{"formula": "HfZrO4", "sg": "I41/a", "case": "+1.5% uniaxial strain along [001]", "xc": "SevenNet-l3i5 (machine-learned potential)", "energy relative to the unstrained cell [meV/atom]": 1.814, "uniaxial stress, positive in tension [GPa]": 3.274}
{"formula": "As2 Ga3 P1", "sg": "No. 156", "case": "[1-100], [0001] shear strain component = +1.12%", "xc": "PET-OMat-S (machine-learned potential)", "energy relative to the unstrained cell [meV/atom]": 0.312, "shear stress [GPa]": 0.399}
{"formula": "Ni3 Te2", "sg": "No. 11", "case": "+1% isotropic strain within the (001) plane", "xc": "PET-MAD-S 1.6 (machine-learned potential)", "energy relative to the unstrained cell [meV/atom]": 1.458, "mean in-plane stress, positive in tension [GPa]": 1.311}
{"formula": "tetragonal BaTiO3", "sg": "P4mm", "case": "-2.4% uniaxial strain along [110]", "xc": "PBEsol", "energy relative to the unstrained cell [meV/atom]": 6.540, "uniaxial stress, positive in tension [GPa]": -6.715}
{"formula": "Pb6SSe3Te2", "sg": "Pm", "case": "-1.5% uniaxial strain along [001]", "xc": "GFN1-xTB (tight binding)", "energy relative to the unstrained cell [meV/atom]": 0.749, "uniaxial stress, positive in tension [GPa]": -0.669}
{"formula": "Al1 Cu2 Ga1 O4", "sg": "No. 164", "case": "uniaxial [11-20] strain of -1%", "xc": "SevenNet-0 (machine-learned potential)", "energy relative to the unstrained cell [meV/atom]": 0.677, "uniaxial stress, positive in tension [GPa]": -2.029}
{"formula": "Co6 Ge5 Si1 Zr1", "sg": "No. 183", "case": "+1.5% isotropic strain within the (0001) plane", "xc": "LAK", "energy relative to the unstrained cell [meV/atom]": 5.839, "mean in-plane stress, positive in tension [GPa]": 4.471}
{"formula": "Co2 Ni1 Pd1 Pt2", "sg": "No. 12", "case": "(001) biaxial strain, ε∥ = +1%, ε⊥ = 0", "xc": "EAM (force field)", "energy relative to the unstrained cell [meV/atom]": 3.797, "mean in-plane stress, positive in tension [GPa]": 4.658}
{"formula": "SiC2", "sg": "P-3m1", "case": "+1% biaxial strain in the (0001) plane", "xc": "PBEsol", "energy relative to the unstrained cell [meV/atom]": 2.458, "mean in-plane stress, positive in tension [GPa]": 5.426}
{"formula": "N2 O1 Si2", "sg": "No. 36", "case": "-1.2% isotropic strain within the (010) plane", "xc": "PET-OMAD-S (machine-learned potential)", "energy relative to the unstrained cell [meV/atom]": 3.312, "mean in-plane stress, positive in tension [GPa]": -3.648}
{"formula": "Al3 Ga1 In2 P6", "sg": "No. 8", "case": "uniaxial [010] strain of -1%", "xc": "PBEsol", "energy relative to the unstrained cell [meV/atom]": 0.782, "uniaxial stress, positive in tension [GPa]": -1.124}
{"formula": "Mg1 O5 Zn4", "sg": "No. 44", "case": "under uniaxial strain of +2.4% in the [010] direction, other dimensions fixed", "xc": "r2SCAN", "energy relative to the unstrained cell [meV/atom]": 4.417, "uniaxial stress, positive in tension [GPa]": 5.154}